Calculated properties

Calculations on Na2CoSn5 (C2) with r²SCAN yield a min(E_non-FM) − EFM of -5 meV per magnetic atom.

With r²SCAN, we obtain for FePtSi2 (P21/m) a min(E_non-FM) − EFM of -70 meV per magnetic atom.

Calculations on BaCa2MnPHF4 (R3m) with r²SCAN yield a min(E_non-FM) − EFM of -200 meV per magnetic atom.

With r2SCAN+U, we obtain for Mn2GeWO6 (P21/c) a min(E_non-FM) − EFM of -61.8 meV per magnetic atom.

With r2SCAN+U, we obtain for V3O5 (P21/c) a min(E_non-FM) − EFM of 7 meV per magnetic atom.

With r2SCAN+U, we obtain for FePdF6 (C2/c) (remark: the magnetic order is undecided) a min(E_non-FM) − EFM of -30 meV per magnetic atom.

Calculations on CaFe2(CO3)4 (P-1) with r2SCAN+U yield a min(E_non-FM) − EFM of -11 meV per magnetic atom.

Calculations on Cr2FeP3 (P21/c) with r²SCAN yield a min(E_non-FM) − EFM of 10 meV per magnetic atom.

Calculations on MnIrAl (I4/mmm) with r²SCAN yield a min(E_non-FM) − EFM of -199 meV per magnetic atom.

With r²SCAN, we obtain for In2RuO5 (P-3c1) (remark: the magnetic order is undecided) a min(E_non-FM) − EFM of -0.1 meV per magnetic atom.

With r²SCAN, we obtain for GeMo2N4 (Aea2) a min(E_non-FM) − EFM of -176 meV per magnetic atom.

Calculations on Na9Li4Fe3Zr3Ti5O27 (P3) with r²SCAN yield a min(E_non-FM) − EFM of -410 meV per magnetic atom.

With r2SCAN+U, we obtain for Ti2O3 (C2/m) a min(E_non-FM) − EFM of -43 meV per magnetic atom.

Calculations on MgFe2Ir4Al (P4/mmm) with r²SCAN yield a min(E_non-FM) − EFM of 164 meV per magnetic atom.

Calculations on Mn3NiSi4 (P21) with r²SCAN yield a min(E_non-FM) − EFM of -11 meV per magnetic atom.